Simulation summary

r2SCAN+rVV10 predicts that a 6-atom Sn cluster on clean beta-phase Si₃N₄(0001) (most stable three-dimensional or standing geometry) (remark: the surface is metastable, as it has a lower form) has a min. d(Sn–Sn), intracluster of 2.93 angstrom, a minimum distance to surface N atoms of 2.16 angstrom, a total Bader charge of the cluster of 3.20 e, a Hirshfeld net spin population N↑ − N↓ of the cluster of 0.1 Bohr magnetons and an E_adh, frozen free-cluster reference (positive = bound) of 15.69 eV.
r2SCAN+rVV10 predicts that the Sn_4 cluster on H-terminated 4H-SiC(0001) (one H per top-layer Si atom) (most stable three-dimensional or standing geometry) has a min. d(Sn–Sn), intracluster of 2.82 angstrom, a minimum distance to surface H atoms of 3.19 angstrom, a total Bader charge of the cluster of 0.04 e, a Hirshfeld net spin population N↑ − N↓ of the cluster of 0.0 Bohr magnetons and an E_adh, frozen free-cluster reference (positive = bound) of 0.30 eV.